DFT results

r2SCAN+rVV10 with HSE06 band edges gives the R-3m RbLaO2(10-14)/P-3m1 La2O3(01-11) heterojunction a valence offset (film less substrate) of 0.235 eV and a conduction offset (film less substrate) of -0.294 eV.
r2SCAN+rVV10 with HSE06 band edges gives a P4/mmm Ba2Nb5O9(001)/I4/mmm K2MgH4(001) Schottky contact, coincidence cell 2 (remark: this method failed a lab check: a barrier's change between two metals on one substrate) an electron barrier of 1.51 eV and a hole barrier of 3.09 eV.
r2SCAN+rVV10 gives Fd-3m MgSc2S4(110) deposited on F-43m AlSb(110) a work of separation of 0.744 J/m², a shortest distance across of 2.27 Å and an interface dipole of -0.717 eV.
r²SCAN predicts that Y2MgNi16 (space group R3m) has a volume of 12.5 Å³ per atom.